Simulation summary

MACE-MPA-0 (machine-learned potential) predicts that Fe3IrNi2B6 (Amm2) has a bulk elastic modulus of 257 GPa.
SevenNet-l3i5 (machine-learned potential) predicts that MnFe2Sn (P4/mmm) (remark: doubtful: it relaxed to a cell whose proportions differ from the given one's by over 8%) has a bulk elastic modulus of 140 GPa.
Measurements on Sc (hexagonal, P63/mmc) find a bulk modulus of 56.6 GPa. PBEsol gives face-centered cubic scandium a bulk elastic modulus of 54 GPa.
PET-OMAD-S (machine-learned potential) predicts that NbWTi2O8 (P2/m) has a bulk elastic modulus of 231 GPa.
SevenNet-0+D3(BJ) (machine-learned potential) gives CuPt-ordered InGaAs2 a bulk elastic modulus of 55 GPa.
GFN1-xTB (tight binding) predicts that Al3P2As (I-4m2) has a bulk elastic modulus of 69 GPa.
PBE predicts that ScInAlN3 (P3m1) has a bulk elastic modulus of 197 GPa.
Tersoff (force field) predicts that SiGe (P3m1) has a bulk elastic modulus of 86 GPa.
PET-OMAD-S (machine-learned potential) predicts that Ba2CaTeO6 (I4/m) (remark: doubtful: the cell is unstable against strain in DFT) has a bulk elastic modulus of 109 GPa.
PET-OMat-S (machine-learned potential) gives NbMoN2 (P-3m1) a bulk elastic modulus of 320 GPa.
PET-OMat-S (machine-learned potential) predicts that Cr3Hf2ZrN6 (Amm2) has a bulk elastic modulus of 217 GPa.
MACE-MPA-0 (machine-learned potential) predicts that Mn2Ni4TlGa (R-3m) has a bulk elastic modulus of 127 GPa.